Ni8GaGe2 (C2/m, no. 12) by DFT (r2SCAN) -> mean Bader charge on nickel atoms -0.09 e, mean Bader charge on gallium atoms 0.39 e, mean Bader charge on germanium atoms 0.17 e
Bi2Cu2Al2S3Cl8 (P6_3/m, no. 176) by r2SCAN+rVV10 -> mean Bader charge on bismuth atoms 1.43 e, mean Bader charge on copper atoms 0.56 e, mean Bader charge on aluminum atoms 2.46 e, mean Bader charge on sulfur atoms -0.82 e, mean Bader charge on chlorine atoms -0.80 e
PdBi2 (Fm-3m, no. 225) by r2SCAN+rVV10 -> mean Bader charge on palladium atoms -0.52 e, mean Bader charge on bismuth atoms 0.26 e
Bi5CuS8 (C2, no. 5) by DFT (r2SCAN) -> mean Bader charge on bismuth atoms 1.33 e, mean Bader charge on copper atoms 0.60 e, mean Bader charge on sulfur atoms -0.91 e
RuPd2Pt8 (C2/m, no. 12) by DFT (r2SCAN) -> mean Bader charge on ruthenium atoms 0.62 e, mean Bader charge on palladium atoms 0.13 e, mean Bader charge on platinum atoms -0.11 e
Ba6Au5As (Immm, no. 71) by DFT (r2SCAN) -> mean Bader charge on barium atoms 1.26 e, mean Bader charge on gold atoms -1.18 e, mean Bader charge on arsenic atoms -1.67 e
MoPd6Au (P4/mmm, no. 123) by DFT (r2SCAN) -> mean Bader charge on molybdenum atoms 1.12 e, mean Bader charge on palladium atoms -0.15 e, mean Bader charge on gold atoms -0.23 e
MgCuAs (P4/nmm, no. 129) by DFT (r2SCAN) -> mean Bader charge on magnesium atoms 1.64 e, mean Bader charge on copper atoms -0.04 e, mean Bader charge on arsenic atoms -1.60 e
Ru2MnSi (P4/mmm) by DFT (r2SCAN) -> mean Bader charge on ruthenium atoms -0.67 e, mean Bader charge on manganese atoms 0.78 e, mean Bader charge on silicon atoms 0.56 e
C7H9CuIN (C2/c) by r2SCAN+rVV10 -> mean Bader charge on nitrogen atoms -1.33 e, mean Bader charge on hydrogen atoms 0.05 e, mean Bader charge on copper atoms 0.46 e, mean Bader charge on carbon atoms 0.13 e, mean Bader charge on iodine atoms -0.47 e
Ba2H2Po (I4/mmm) by r2SCAN+rVV10 -> mean Bader charge on barium atoms 1.39 e, mean Bader charge on hydrogen atoms -0.73 e, mean Bader charge on polonium atoms -1.33 e
Li2ScNpS4 (P2/m) by DFT (r2SCAN) -> mean Bader charge on lithium atoms 0.91 e, mean Bader charge on scandium atoms 1.87 e, mean Bader charge on neptunium atoms 1.85 e, mean Bader charge on sulfur atoms -1.39 e
Y2Ag3BiS6 (C2/m, no. 12) by DFT (r2SCAN) -> mean Bader charge on silver atoms 0.50 e, mean Bader charge on yttrium atoms 2.03 e, mean Bader charge on bismuth atoms 1.35 e, mean Bader charge on sulfur atoms -1.15 e
IrSnAs (P2_1/c, no. 14) by DFT (r2SCAN) -> mean Bader charge on iridium atoms -0.76 e, mean Bader charge on tin atoms 0.75 e, mean Bader charge on arsenic atoms 0.01 e
Ag2WO2F4 (Pbcn, no. 60) by DFT (r2SCAN) -> mean Bader charge on silver atoms 0.82 e, mean Bader charge on tungsten atoms 3.19 e, mean Bader charge on oxygen atoms -0.99 e, mean Bader charge on fluorine atoms -0.71 e
Pd3Pt4Zn (C2/m, no. 12) by DFT (r2SCAN) -> mean Bader charge on palladium atoms 0.04 e, mean Bader charge on platinum atoms -0.20 e, mean Bader charge on zinc atoms 0.69 e